Simulation summary

* IrPtGeSi (P21/m), -3% uniaxial strain along [010]: RPBE near-Fermi-level density of states (DOS, window half-width ≈ 0.2 eV) 0.170 states/eV per atom
* L12 PtNi₃, at 4 GPa: PET-OMat-S (machine-learned potential) volume 12 Å^3/atom
* Ga5P2As2Sb (R3m): MACE-MPA-0+D3(BJ) (machine-learned potential) B0 72 GPa
* cubic Mo₃Fe₂B (P4₁32, no. 213): PBE total magnetic moment per atom 0.7 μB/atom
* hexagonal Ni₂AsSb (P6̄m2, no. 187), at 8 GPa: MACE-MPA-0 (machine-learned potential) volume 15 Å^3/atom
* rhombohedral Hf₄ZrC₄N (R3m, no. 160): PBE formation energy per atom -1.2 eV atom⁻¹
* cubic BaSrHfTiO₆ (F4̄3m, no. 216): HSE06 theoretical Eg (direct) 3.974 eV
* Si5Ge3Sn2 (R3m): PBE near-Fermi-level density of states (DOS, window half-width ≈ 0.2 eV) 0.060 states/eV per atom
* monoclinic Al₆N₅As (Cm, no. 8): r2SCAN theoretical electronic band gap 0.2 eV
* orthorhombic Fe₂PtNi (Pmmm, no. 47), under biaxial strain of -0.8% in the (010) plane: PBEsol lattice parameter along the a axis 2.588 Å, b 3.649 Å, lattice parameter c 5.107 Å, mass per unit volume 12.58 g cm⁻³, nearest-neighbor distance averaged over all atoms 2.471 Å, minimum distance from Pt to its nearest neighbors 2.553 Å
* cubic Ba₂YPaO₆ (Fm3̄m, no. 225), at 5 GPa: r2SCAN volume 16 Å^3/atom
* trigonal Ge₃Si (P3m1, no. 156), uniaxial [0001] strain of -1.5%: LDA ΔE vs. the undeformed cell 2.817 meV atom⁻¹, uniaxial stress (tension positive) -2.854 GPa